DFT results

compound, case, functional, remark, quadrupole coupling C_Q of ⁶⁷Zn [MHz]
amorphous Ga-Zn oxide (Ga:Zn = 1:5), "Zn atom (bonded to 5 O; to 4 O without the defect; 3.57 Å from the defect) at interstitial H (charge -1; as a hydroxyl; nearest metals Zn at 2.4 Å, Zn at 2.6 Å, Zn at 2.7 Å, Zn at 2.7 Å and Zn at 2.7 Å)", HSE06 on r²SCAN geometries, "such values missed their lab check; a learned potential made the glass; metals trap two of the electrons, and in HSE06 such forms are almost never as stable as charge +1; includes a lasting rearrangement of the glass", 23.5
amorphous phase of In-Ga-Zn-O with 2:1:3 cation stoichiometry, "Zn atom (bonded to 4 O; 2.14 Å from the defect) at an O vacancy holding one H (charge +1; as H on metal; the missing O was bonded to 1 Ga and 2 Zn; nearest metals Ga at 1.8 Å, Zn at 1.9 Å, Zn at 2.1 Å, Zn at 2.9 Å and Ga at 3.3 Å)", HSE06 on r²SCAN geometries, such values missed their lab check; a learned potential made the glass, 16.7
amorphous Ga-Zn-O with Ga:Zn = 1:2, "Zn atom (bonded to 4 O; to 5 O without the defect; 2.26 Å from the defect) at an O vacancy (charge +2; the missing O was bonded to 1 Ga and 3 Zn; nearest metals Ga at 1.8 Å, Zn at 2.2 Å, Zn at 2.3 Å, Zn at 2.3 Å and Zn at 3.1 Å)", LAK on r²SCAN geometries, such values missed their lab check; a learned potential made the glass, 33.6
amorphous In-Zn-O with In:Zn = 1:3, "Zn atom (bonded to 4 O; to 5 O without the defect; 2.01 Å from the defect) at an O vacancy with one H 2.4 Å away (charge -1; as H on metal; the missing O was bonded to 1 In and 3 Zn; the metals nearest to the vacant site are In at 1.7 Å, Zn at 1.8 Å, Zn at 2.0 Å, Zn at 2.3 Å and In at 3.3 Å)", LAK on r²SCAN geometries, "such values missed their lab check; a learned potential made the glass; it may ionize in a larger cell; metals trap two of the electrons, and in HSE06 such forms are almost never as stable as charge +1", -18.4
amorphous Ga-Zn oxide (Ga:Zn = 1:1), "Zn atom (bonded to 4 O at 1.92 to 2.12 Å), defect-free, quenched sample 7", LAK on r²SCAN geometries, such values missed their lab check; a learned potential made the glass, -20.7